{"formula": "V₄AuAlB₂", "sg": "P6̄m2, #187", "xc": "r²SCAN", "density [g/cm³]": 7.377, "mean distance to the nearest neighbour [Å]": 2.239, "lattice constant a [Å]": 2.962, "lattice constant c [Å]": 13.31, "mean distance from the B site to its 6 nearest neighbours [Å]": 2.067}
{"formula": "Ti₃FePdNi₃", "sg": "P4mm, #99", "xc": "GGA-PBEsol", "density [g/cm³]": 7.744, "mean distance to the nearest neighbour [Å]": 2.569, "lattice constant a [Å]": 2.697, "lattice constant c [Å]": 14.21, "mean distance from the Ti site to its 12 nearest neighbours [Å]": 2.647}
{"formula": "La3B2C2As2", "sg": "C2/m", "xc": "r²SCAN", "density [g/cm³]": 5.391, "mean distance to the nearest neighbour [Å]": 1.934, "lattice constant a [Å]": 13.93, "lattice constant b [Å]": 4.037, "lattice constant c [Å]": 7.498, "β of the conventional cell [°]": 116.6}
{"formula": "Sb₃Al₂N₃P₂", "sg": "Cm, #8", "xc": "r²SCAN", "density [g/cm³]": 4.379, "mean distance to the nearest neighbour [Å]": 2.059, "lattice constant a [Å]": 22.37, "lattice constant b [Å]": 3.464, "lattice constant c [Å]": 5.228, "β of the conventional cell [°]": 101.6}
{"formula": "Pd3Cd7", "sg": "Im-3m", "xc": "r²SCAN", "density [g/cm³]": 8.752, "mean distance to the nearest neighbour [Å]": 2.767, "lattice constant a [Å]": 9.434, "mean distance from the Cd site to its first shell of neighbours [Å]": 2.862}
{"formula": "Cu₂CdGeTe₄", "sg": "P1, #1", "expt.": "Cu2CdGeTe4 (tetragonal, I-42m): density = 6.05 g/cm³", "xc": "r²SCAN", "density [g/cm³]": 5.892, "mean distance to the nearest neighbour [Å]": 2.593, "lattice constant a [Å]": 7.467, "lattice constant b [Å]": 7.522, "lattice constant c [Å]": 8.719}
{"formula": "Tl2RhF6", "sg": "Fm-3m", "case": "-2% uniaxial strain along [110]", "xc": "r²SCAN", "density [g/cm³]": 6.712, "mean distance to the nearest neighbour [Å]": 2.147, "shortest distance from Rh to its first shell of neighbours [Å]": 1.902, "longest distance from Rh to its first shell of neighbours [Å]": 1.957, "mean transverse strain [%]": 2.080}
{"formula": "KYNb₂O₆", "sg": "I4̄2m, #121", "xc": "r²SCAN", "density [g/cm³]": 5.422, "mean distance to the nearest neighbour [Å]": 2.125, "lattice constant a [Å]": 5.577, "lattice constant c [Å]": 8.071, "mean distance from the Y site to its 12 nearest neighbours [Å]": 2.815}
{"formula": "Zr₂FeIn₃", "sg": "P6₃/mmc, #194", "xc": "GGA-PBEsol", "remark": "not the ground state", "density [g/cm³]": 8.260, "mean distance to the nearest neighbour [Å]": 2.834, "lattice constant a [Å]": 5.617, "lattice constant c [Å]": 8.575, "mean distance from the In site to its 12 nearest neighbours [Å]": 2.985}
{"formula": "ordered Ba₀.₅Ca₀.₅Mg₂As₂", "sg": "Cmme, #67", "xc": "HSE", "density [g/cm³]": 3.895, "mean distance to the nearest neighbour [Å]": 2.790, "lattice constant a [Å]": 6.018, "lattice constant b [Å]": 13.53, "lattice constant c [Å]": 12.03, "mean distance from the As site to its 4 nearest neighbours [Å]": 2.661}
{"formula": "Pb₄GeSe₄Te", "sg": "R3m, #160", "xc": "GGA-PBEsol", "density [g/cm³]": 8.003, "mean distance to the nearest neighbour [Å]": 2.969, "lattice constant a [Å]": 4.277, "lattice constant c [Å]": 52.84, "mean distance from the Ge site to its 6 nearest neighbours [Å]": 2.916}
{"formula": "SrCd3Au4", "sg": "P3m1", "xc": "r²SCAN", "density [g/cm³]": 10.90, "mean distance to the nearest neighbour [Å]": 2.829, "lattice constant a [Å]": 4.677, "lattice constant c [Å]": 9.748, "mean distance from the Cd site to its first shell of neighbours [Å]": 3.068}
{"formula": "Pb₃V₂O₇", "sg": "I4/mmm, #139", "xc": "r²SCAN", "density [g/cm³]": 8.983, "mean distance to the nearest neighbour [Å]": 2.114, "lattice constant a [Å]": 3.876, "lattice constant c [Å]": 20.56, "mean distance from the Pb site to its first shell of neighbours [Å]": 2.718}
{"formula": "MgSiB4", "sg": "Pmmm", "xc": "r²SCAN", "density [g/cm³]": 2.964, "mean distance to the nearest neighbour [Å]": 1.957}
{"formula": "Sc4SnAsTe2", "sg": "P2/m", "xc": "r²SCAN", "density [g/cm³]": 5.360, "mean distance to the nearest neighbour [Å]": 2.832, "lattice constant a [Å]": 7.095, "lattice constant b [Å]": 4.072, "lattice constant c [Å]": 7.135, "β of the conventional cell [°]": 109.1}
{"formula": "Hf₅MoCu₂", "sg": "I4/mmm, #139", "xc": "r²SCAN", "density [g/cm³]": 12.55, "mean distance to the nearest neighbour [Å]": 2.837, "lattice constant a [Å]": 4.556, "lattice constant c [Å]": 14.22, "mean distance from the Hf site to its 14 nearest neighbours [Å]": 3.087}
{"formula": "Au₈Ag", "sg": "I4/mmm, #139", "xc": "r²SCAN", "density [g/cm³]": 17.58}
{"formula": "HfTa2AlC4", "sg": "P1", "case": "P1 order with 50% unlike pairs", "xc": "r²SCAN", "density [g/cm³]": 11.48, "mean distance to the nearest neighbour [Å]": 2.196, "lattice constant a [Å]": 5.459, "lattice constant b [Å]": 6.315, "lattice constant c [Å]": 6.318}
{"formula": "TiAgPtAl", "sg": "I-4m2", "xc": "r²SCAN", "density [g/cm³]": 10.04, "mean distance to the nearest neighbour [Å]": 2.727, "lattice constant a [Å]": 4.454, "lattice constant c [Å]": 6.298, "mean distance from the Ag site to its 12 nearest neighbours [Å]": 2.868}
{"formula": "YSc₃BN₅", "sg": "Imm2, #44", "xc": "r²SCAN", "density [g/cm³]": 4.300, "mean distance to the nearest neighbour [Å]": 2.036, "lattice constant a [Å]": 3.119, "lattice constant b [Å]": 4.389, "lattice constant c [Å]": 17.18, "mean distance from the B site to its 6 nearest neighbours [Å]": 2.262}
{"formula": "MnCo2Ni5", "sg": "Cmmm", "xc": "GGA-PBEsol", "density [g/cm³]": 9.152, "mean distance to the nearest neighbour [Å]": 2.438, "lattice constant a [Å]": 4.897, "lattice constant b [Å]": 7.045, "lattice constant c [Å]": 4.904, "mean distance from the Co site to its 12 nearest neighbours [Å]": 2.464}
{"formula": "Ag₃BiO₄", "sg": "Aem2, #39", "xc": "GGA-PBEsol", "density [g/cm³]": 8.668, "mean distance to the nearest neighbour [Å]": 2.122, "lattice constant a [Å]": 6.961, "lattice constant b [Å]": 8.853, "lattice constant c [Å]": 7.418}
{"formula": "MgCo₆GaC₂", "sg": "Fm3̄m, #225", "case": "spins alternating (111) planes", "xc": "GGA-PBEsol", "density [g/cm³]": 7.703, "mean distance to the nearest neighbour [Å]": 2.006}
{"formula": "IrCoPbO₆", "sg": "P3̄1c, #163", "xc": "r²SCAN", "density [g/cm³]": 8.508, "mean distance to the nearest neighbour [Å]": 1.931, "lattice constant a [Å]": 5.083, "lattice constant c [Å]": 9.671}
{"formula": "Cd5Pb2S6Se", "sg": "R3m", "xc": "r²SCAN", "density [g/cm³]": 5.219, "mean distance to the nearest neighbour [Å]": 2.601, "lattice constant a [Å]": 4.202, "lattice constant c [Å]": 77.89, "mean distance from the Pb site to its 4 nearest neighbours [Å]": 2.883}
{"formula": "CaSnCl₆", "sg": "P312, #149", "xc": "GGA-PBEsol", "density [g/cm³]": 2.977, "mean distance to the nearest neighbour [Å]": 2.489, "lattice constant a [Å]": 6.335, "lattice constant c [Å]": 5.962, "mean distance from the Ca site to its 6 nearest neighbours [Å]": 2.742}
{"formula": "FeNi", "sg": "Pm3̄m, #221", "expt.": "FeNi (tetrataenite, P4/mmm): density = 8.28 g/cm³", "xc": "GGA-PBEsol", "density [g/cm³]": 8.517, "mean distance to the nearest neighbour [Å]": 2.439, "lattice constant a [Å]": 2.816, "mean distance from the Ni site to its 8 nearest neighbours [Å]": 2.439}
{"formula": "C2HgN2Te2", "sg": "C2/m", "xc": "HSE06+D3", "density [g/cm³]": 4.469, "mean distance to the nearest neighbour [Å]": 1.624, "lattice constant a [Å]": 11.77, "lattice constant b [Å]": 4.434, "lattice constant c [Å]": 7.296, "β of the conventional cell [°]": 97.59}
{"formula": "chalcopyrite BeCN2", "sg": "I-42d", "xc": "HSE", "density [g/cm³]": 3.377, "mean distance to the nearest neighbour [Å]": 1.533, "lattice constant a [Å]": 3.734, "lattice constant c [Å]": 6.918, "mean distance from the C site to its 4 nearest neighbours [Å]": 1.482}
{"formula": "scandium orthotantalate", "sg": "P2₁2₁2, #18", "xc": "HSE", "density [g/cm³]": 6.865, "mean distance to the nearest neighbour [Å]": 1.991}
{"formula": "BaCo₂O₃", "sg": "Cmmm, #65", "xc": "GGA-PBEsol", "density [g/cm³]": 5.887, "mean distance to the nearest neighbour [Å]": 1.977, "lattice constant a [Å]": 3.736, "lattice constant b [Å]": 11.31, "lattice constant c [Å]": 4.048, "mean distance from the Co site to its 4 nearest neighbours [Å]": 1.853}
{"formula": "Rh5Al3", "sg": "Cmmm", "xc": "r²SCAN", "density [g/cm³]": 9.144, "mean distance to the nearest neighbour [Å]": 2.562, "lattice constant a [Å]": 6.378, "lattice constant b [Å]": 8.288, "lattice constant c [Å]": 4.091, "mean distance from the Rh site to its first shell of neighbours [Å]": 2.714}